Task: estimate the r2SCAN result for the (111) surface of CaInSn2 (P4/mmm).
Answer: work function Φ 3.7 eV